Computed values

compound, symmetry, functional, shear modulus [GPa], Young's modulus [GPa], Poisson ratio, density [g/cm³], hydrostatic bulk modulus [GPa], universal anisotropy index
AgIrMg2, No. 123, r2SCAN, 46.1, 119, 0.30, 8.89, 93.5, 2.1
C10H23NOZn, No. 2, r2SCAN+rVV10, 4.8, 12.5, 0.30, 1.39, 10.3, 1.8
Ag3VSe4, P-43m, r2SCAN+rVV10, 7.6, 20.6, 0.36, 5.09, 24.0, 2.2
C3H6LiO7P, No. 2, r2SCAN+rVV10, 12.1, 30.1, 0.24, 1.93, 16.6, 1.6